crystal; system; theory; remark; reaction energy (electronic) [eV]; ΔG at 200 °C with each gas at 1 bar [eV]; ΔG at 300 °C with each gas at 1 bar [eV]; ΔG at 400 °C with each gas at 1 bar [eV]
reaction Ir(EtCp)(CO)2(g) → Ir(s) + cyclo[C(CHCH3)CHCHCHCH](g) + 2 CO(g) + 1/2 H2(g); -; r2SCAN+rVV10//rev-vdW-DF2; this method missed its lab check, putting depositions too far uphill; 2.62; 0.59; 0.22; -0.14
reaction Rh(MeCp)(chd)(g) + 12 NH3(g) → Rh(s) + 12 HCN(g) + 39/2 H2(g); chd: 1,3-cyclohexadiene; RPBE//rev-vdW-DF2; this method missed its lab check, putting depositions too far uphill; 23.82; 7.38; 4.89; 2.35
reaction Ru(acac)3(g) + 3/2 H2(g) → Ru(s) + 6 C2H4(g) + 3 CO2(g); acac: acetylacetonate; rev-vdW-DF2; this method missed its lab check, putting depositions too far uphill; 3.01; -2.26; -3.30; -4.31
reaction Mo((CH3)3CN)2Cl2(g) + 2 Zn(C2H5)2(g) → Mo(s) + 2 Zn(C2H5)Cl(g) + 2 CH3C(CH2)CH3(g) + 2 C2H4(g) + 2 H2(g) + N2(g); -; rev-vdW-DF2; this method missed its lab check, putting depositions too far uphill; 2.67; -2.15; -3.01; -3.87
the reaction 12 Al(CH3)2Cl(g) + ScBr3(g) → Al3Sc(s) + 6 Al(CH3)Cl2(g) + 3 AlBr(g) + 18 CH3(g); -; rev-vdW-DF2; this method missed its lab check, putting depositions too far uphill; 36.94; 26.77; 24.99; 23.23
reaction Ni(Me-amd)2(g) + 3 SiH2I2(g) → NiSi(s) + 2 CH3NC(CH3)NCH2(g) + 2 SiHI3(g) + 3 H2(g); Me-amd: N,N'-dimethylacetamidinate; RPBE//rev-vdW-DF2; this method missed its lab check, putting depositions too far uphill; 0.61; -1.51; -1.87; -2.24
reaction Mo((CH3)3CN)2(N(CH3)2)2(g) + 2 SiH4(g) → MoSi2(s) + 2 CH3C(CH2)CH3(g) + 2 CH3NCH2(g) + 3 H2(g) + 2 NH3(g); -; r2SCAN+rVV10//rev-vdW-DF2; this method missed its lab check, putting depositions too far uphill; 0.54; -3.74; -4.58; -5.42
the reaction Rh(CH2CHCH2)(CO)2(g) + AlI3(g) + 1/2 H2(g) → RhAl(s) + CH3CHCH2(g) + 2 CO(g) + 3/2 I2(g); -; r2SCAN+rVV10//rev-vdW-DF2; this method missed its lab check, putting depositions too far uphill; 1.37; 0.12; -0.14; -0.39
reaction Cu(acac)2(g) + 4 Al(CH3)3(g) → CuAl2(s) + 2 Al(acac)(CH3)2(g) + 8/3 CH3CCH(g) + 20/3 H2(g); acac: acetylacetonate; optB88-vdW//rev-vdW-DF2; this method missed its lab check, putting depositions too far uphill; 2.02; -1.97; -2.58; -3.20
the reaction NiCp(NO)(g) + 7/2 SiH2I2(g) → NiSi2(s) + CpH(g) + 3/2 SiI2(g) + 1/2 N2(g) + H2O(g) + 4 HI(g); -; rev-vdW-DF2; this method missed its lab check, putting depositions too far uphill; 0.76; -1.52; -1.98; -2.44